[r2SCAN] CaPb2SrTe4 (#10): formation energy per atom = -1.2 eV/atom
[MACE-MPA-0 (machine-learned potential)] Ba3O5Ru (#71): formation energy per atom = -2.2 eV/atom
[r2SCAN] HgSTeZn (#160): formation energy per atom = -0.4 eV/atom
[PBEsol] ordered Hf0.25Zr0.75P (#187): formation energy per atom = -1.5 eV/atom
[r²SCAN+rVV10] CoH6K2Ni (#164) (remark: doubtful: it includes the strain energy of another functional's geometry): formation energy per atom = -0.2 eV/atom
[PBEsol] HfPt2Y (#123): formation energy per atom = -1.1 eV/atom
[PET-MAD-S 1.6 (machine-learned potential)] AgBaBr6 (#12): formation energy per atom = -1.1 eV/atom
[vdW-DF3-opt2] BaN6 (#11): formation energy per atom = -0.3 eV/atom; vs observed: formation enthalpy -22.3 kJ/mol (monoclinic, 298 K)
[rev-vdW-DF2] Cd2Al2Te5 (P-3m1): formation energy per atom = -0.3 eV/atom
[optB88-vdW] As3BGa4Sb2 (#8) (remark: doubtful: it includes the strain energy of another functional's geometry): formation energy per atom = -0.1 eV/atom
[r2SCAN] Al3Ca2MgNi4 (#115): formation energy per atom = -0.3 eV/atom
[PET-OMat-S (machine-learned potential)] BiNiPt6 (#123): formation energy per atom = 0.0 eV/atom
[optPBE-vdW] AlO6V2 (#12) (remark: doubtful: it includes the strain energy of another functional's geometry): formation energy per atom = -2.7 eV/atom
[PBEsol] Fe2MgO9Sr3 (#156): formation energy per atom = -2.2 eV/atom
[PBEsol] tetragonal BaFe4O7Y: formation energy per atom = -1.9 eV/atom
[PET-OMat-S (machine-learned potential)] LiNiSnY (#216): formation energy per atom = -0.6 eV/atom
[HSE06] CaPd2Si2Sn4Sr (#5): formation energy per atom = -0.4 eV/atom
[SevenNet-l3i5 (machine-learned potential)] MgNi4Ti (#216): formation energy per atom = -0.4 eV/atom
[WC] TiV2Ga3 (Cmmm) (remark: doubtful: it includes the strain energy of another functional's geometry): formation energy per atom = -0.3 eV/atom
[LDA] GePbTe6 (#123) (remark: doubtful: it includes the strain energy of another functional's geometry): formation energy per atom = 0.0 eV/atom
[OFR2] AlMnPd6 (#123): formation energy per atom = -0.4 eV/atom
[r2SCAN] S7SeTi2Zr2 (#8): formation energy per atom = -1.6 eV/atom
[MACE-MPA-0 (machine-learned potential)] V2MoFe (Fm-3m): formation energy per atom = -0.1 eV/atom
[PBEsol+D3(BJ)] Au2SnSb (P4/mmm): formation energy per atom = -0.1 eV/atom